According to LDA, Cd4SSe3 (Pm) has a computed lowest direct bandgap of 0.419 eV. As measured, unstrained SnO (P4/nmm) has a smallest direct gap of 2.5 eV. At the PBE+D3 level, tin(II) oxide (SnO) (Pmn2_1) (+1.8% shear deformation between [001] and [100]) (remark: doubtful: it relaxed to a cell whose proportions differ from the given one's by over 8%) shows a computed lowest direct bandgap of 2.019 eV. When unstrained SiC (cubic, F-43m) is measured, the smallest direct gap is 6.0 eV (300 K). At the HSE06@PBE level, 6H-SiC (P63mc) (-1.2% biaxial strain in the (11-20) plane) shows a computed lowest direct bandgap of 4.173 eV. According to mBJ, ordered Ge0.5Si0.5O2 (Cmmm) (ε = +2% along [001], all other strain components zero) has a computed lowest direct bandgap of 4.272 eV. According to HSE06, GeSi2 (P-3m1) has a computed lowest direct bandgap of 1.785 eV. At the vdW-DF-cx level, BaH2GeO4 (I-42d) shows a computed lowest direct bandgap of 4.460 eV. At the GW (G0W0 from PBE) level, ordered CdS0.5Te0.5 (P-4m2) shows a computed lowest direct bandgap of 1.104 eV. At the PBEsol level, In2ScGa2AlN6 (Cm) (+1% uniaxial strain parallel to [001]) shows a computed lowest direct bandgap of 1.405 eV.